| Formula | Space group | Case | Theory | Remark | Result |
|---|---|---|---|---|---|
| Pb2GeSn | R-3m | - | PET-MAD-S 1.6 (machine-learned potential) | - | bulk modulus 41 GPa |
| ordered Ga2Te0.5S1.5Se | Cm, #8 | - | DFT (r2SCAN) | - | heat of formation -0.70 eV atom⁻¹ |
| Ge2S5Y2 | P-3m1, #164 | - | BEEF-vdW | without LO-TO splitting | highest phonon wavenumber at q = 0 (without LO–TO splitting) 296 cm-1 |
| diiron arsenide | P4/nmm, #129 | - | r2SCAN+SOC | - | magnetic moment per atom 1.82 μB/atom |
| Ca2NbO6Sc | R-3, #148 | - | TPSSh | - | calculated bandgap 4.39 eV |
| silver(I) dicyanamide | Cmcm, #63 | - | r2SCAN+D3(BJ) | - | lowest Γ-point phonon frequency excluding acoustic modes (imaginary reported as negative) 13.38 cm-1 |
| BTe | R-3m, #166 | - | r2SCAN+D3(BJ) | - | crystallographic density Dx 5.563 g/cm³; average distance from each atom to its closest neighbor 1.988 Å; unit-cell edge length a 3.567 Å; lattice parameter c 22.50 Å; average B-site bond length (4 nearest neighbors) 2.144 Å |
| Mn3Pt | P4mm, #99 | - | DFT (PBEsol) | not the ground state | magnetic moment per atom 0.00 μB/atom |
| Zn3S2Te | I-4m2 | +2.4% biaxial strain in the (001) plane | r2SCANh | - | calculated bandgap 2.25 eV |
| In2Al2SbAs3 | P-4m2 | - | BEEF-vdW | - | atomic volume 28.3 Å^3/atom |
| alpha-B | R-3m | at 5 GPa | DFT (r2SCAN) | - | volume strain εV -2.211 % |
| Cu2GePSr | I4mm, #107 | - | DFT (PBEsol) | - | lowest Γ-point phonon frequency excluding acoustic modes (imaginary reported as negative) 68.87 cm-1; ab-plane electron-phonon resistivity at room temperature 14.06 μΩ cm; ρc (phonon-limited, 300 K) 18.16 μΩ cm; e-ph coupling constant 0.252; mean free path le of conduction electrons at room temperature 12.87 nm |